r²SCAN+rVV10 predicts that the reaction As (adatom) + Ge (top layer) → As (top layer) + Ge (adatom) (incorporation of an adatom) on clean Si(001)-2×1, with its top layer of Ge (2.36 nm² cell) has a mean length of the As atom's bonds to the host (as an adatom) of 2.44 Å and a mean length of the As atom's bonds to the host (in the top layer) of 2.44 Å. r²SCAN+rVV10 predicts that a neutral As atom on Si's site in clean Sb-terminated Si(001)-(2×1) (2.36 nm² cell) has a mean length of the As atom's bonds to the host (in the second atomic layer) of 2.57 Å, a mean length of the As atom's bonds to the host (in the third atomic layer (between the dimer rows)) of 2.45 Å, a mean length of the As atom's bonds to the host (in the fourth atomic layer (between the dimer rows)) of 2.45 Å, a mean length of the As atom's bonds to the host (in the fourth atomic layer (under a dimer row)) of 2.41 Å, a mean length of the As atom's bonds to the host (in the sixth atomic layer) of 2.43 Å and a mean length of the As atom's bonds to the host (in the ninth atomic layer) of 2.43 Å. r²SCAN+rVV10 predicts that a neutral As atom on N's site in clean (2×2)-reconstructed GaN(0001) with gallium adatoms (1.05 nm² cell) (remark: includes a rearrangement of the surface) has a mean length of the As atom's bonds to the host (in the fourth atomic layer) of 2.39 Å.